α-NiMoO₄ (C2/m), Pd_Ni (site 2 of 2), 1-in-4 replacement by DFT-HSE06 -> calculated maximum gap around the Fermi energy 2.369 eV, calculated HOMO-LUMO energy gap ΔEHL 2.369 eV, M_tot per cell 8 μB, largest single-site spin moment (m_max) 1.744 μB; vs observed: undoped NiMoO4 (C2/m): band gap 2.2 eV
rhombohedral Mg₂ScTi₃S₈ (R3̄m) by DFT-r2SCAN -> lattice constant a 7.229 Å, length of lattice vector c 18.47 Å
hexagonal Na₃Ca₃AlP₄ (P6₃mc), neutral Pᵢ, 44 atoms per supercell, pure elements as reference by DFT (LDA) (remark: doubtful: it includes the strain energy of another functional's geometry) -> E_f 1.05 eV
orthorhombic FrPbBi (100) surface (Imm2), t_film = 10.3 Å by HSE12 -> EA 2.47 eV